Simulation summary

Calculations on a neutral Sc vacancy in Sc6O in P-31m (28-atom cell) with DFT (PBEsol) yield a DOS within ~0.4 eV of EF of 1.426 states/eV per atom. Calculations on the neutral point defect V_{Zn} in SrAg2Zn in R3m (32-atom cell) with HSE06 hybrid DFT yield a DOS within ~0.4 eV of EF of 0.392 states/eV per atom. Calculations on TiGaAl in I4_1/amd with AM05 yield a DOS within ~0.4 eV of EF of 0.453 states/eV per atom. Calculations on the neutral point defect Ca_{Mg} in Ca2MgAu in P4/mmm (32-atom cell) with r2SCAN meta-GGA yield a DOS within ~0.4 eV of EF of 0.670 states/eV per atom. Calculations on the point defect Bi_{Sc} in ScTe (scandium monotelluride) in P6_3/mmc (1 in 16) with DFT-LDA yield a DOS within ~0.4 eV of EF of 0.718 states/eV per atom. Calculations on N substituting for C (next to 6 Nb) in TaNb2MoC2 in P3m1 (1 in 8) with r2SCAN meta-GGA yield a DOS within ~0.4 eV of EF of 0.376 states/eV per atom. With DFT (PBEsol), we obtain for Sc substituting for Zr (8-fold site) in Zr5Pb3 in P63/mcm (1 in 20) a DOS within ~0.4 eV of EF of 0.726 states/eV per atom. Calculations on the point defect Pt_{Ag} (site 4 of 5) in Ag5Al7 in Pm (1 in 10) with vdW-DF3-opt2 yield a DOS within ~0.4 eV of EF of 0.318 states/eV per atom.